Calculated properties

Within HISS, a (001)-oriented surface of Co4Ni5 in No. 139 (d_slab = 5.2 Å) (remark: doubtful: the run may have ended in a false, metastable or unconverged electronic or spin state) is found to have a WF of 4.31 eV.

Within HSE06, a (010)-oriented surface of Au4Al in No. 65 (d_slab = 4.9 Å) is found to have a WF of 4.65 eV.

Within r2SCAN+D3(BJ)-ATM, a sheet of Hf3VS2Se6 in Cm (1 layer) is found to have a WF of 5.85 eV.

A (110)-oriented surface of Mg4In2N in No. 141 (d_slab = 7.7 Å) was studied in SCAN+rVV10, where its WF equals 3.76 eV.

Within optB88-vdW, a (001)-oriented slab of Ag4Cu5 (thickness ≈ 12 Å, indexed as {531} in the underlying cubic cell, Rh substituted for the outermost Ag) is found to have a WF of 4.82 eV.

Within LDA, a (10-10)-oriented surface of TiTaAl in No. 194 (d_slab = 7.9 Å) is found to have a WF of 3.73 eV.

Within r2SCAN+SOC, a (001)-oriented surface of Au5Ag2In3 in No. 15 (d_slab = 10.3 Å) is found to have a WF of 4.53 eV.

A (100)-oriented surface of BaPd2Ag4 in No. 139 (d_slab = 7.0 Å) was studied in r2SCAN, where its WF equals 3.73 eV.

A (11-20)-oriented surface of MgY2S3 in No. 164 (d_slab = 7.6 Å) was studied in LDA, where its WF equals 3.02 eV.

A (001) film of ZrIr4Sn6 (about 10 Å thick (on the ordered crystal's own axes)) was studied in OFR2, where its WF equals 4.56 eV.

Within HSE06, a (100)-oriented surface of AuAg8 in No. 139 (d_slab = 8.6 Å) (remark: doubtful) is found to have a WF of 3.99 eV.

Within r2SCAN, a (110)-oriented surface of ordered Ba0.5Sr1.5Cu in No. 12 (d_slab = 8.3 Å) is found to have a WF of 2.52 eV.

A (001)-oriented slab of Y2Sb (approximately 8 Å thick) was studied in PBEsol, where its WF equals 2.63 eV.

A (11-20)-oriented surface of MgLaNi2Ga2 in No. 164 (d_slab = 4.2 Å) was studied in PBEsol, where its WF equals 3.78 eV.

A (100)-oriented surface of Zr2VN2 in No. 12 (d_slab = 9.0 Å) was studied in MS-PBEl, where its WF equals 3.71 eV.

A (110)-oriented surface of Zr3Ga7 in No. 12 (d_slab = 7.7 Å) was studied in v2-sregTM, where its WF equals 4.05 eV.

Within PBEsol, a (110) film of Mg3RhCu2 (about 9 Å thick, with In for the outermost Mg) is found to have a WF of 4.50 eV.

Within r2SCAN, a (11-20)-oriented surface of SrAuP in No. 187 (d_slab = 10.6 Å) is found to have a WF of 3.46 eV.

Within PBEsol, the (110) surface of Ba2IrO6 in Fm-3m (11.4 Å film) is found to have a WF of 5.34 eV.

A (10-10)-oriented surface of Fe3Sn in No. 194 (d_slab = 4.6 Å) was studied in PBEsol+SOC, where its WF equals 4.57 eV.

A (010)-oriented surface of IrPTe in No. 31 (d_slab = 14.7 Å) was studied in sX-LDA, where its WF equals 5.09 eV.

A (010)-oriented surface of Rh5Si3 in No. 55 (d_slab = 5.1 Å) was studied in OFR2, where its WF equals 4.23 eV.

Within HSE06, a (10-10)-oriented surface of In2GaAs2Sb in No. 164 (d_slab = 3.4 Å) is found to have a WF of 4.38 eV.

Within HSE06, the (0001) surface of AgCu8 in R-3 (6.3 Å film) (remark: doubtful) is found to have a WF of 4.58 eV.